Computed values

DFT (r2SCAN) run on hexagonal Al3BC3 in P63cm, absolute temperature 600 K finished: lattice thermal conductivity κL = 20 W m⁻¹ K⁻¹, lattice thermal conductivity without isotope scattering = 20 W m⁻¹ K⁻¹, lattice contribution to the thermal conductivity with 100 nm grains = 10 W m⁻¹ K⁻¹, lattice contribution to the thermal diffusivity = 6.3 mm²/s, isochoric heat capacity per unit volume = 3.10 MJ/(m³ K), heat-capacity-weighted anharmonic phonon linewidth as a percentage of frequency = 2.0
r2SCAN+rVV10 run on monoclinic NdSe2 in P21/c, absolute temperature 600 K finished: κL,a = 1.3 W m⁻¹ K⁻¹, lattice thermal conductivity along the b axis = 1.4 W m⁻¹ K⁻¹, c-axis phonon thermal conductivity kph = 1.2 W m⁻¹ K⁻¹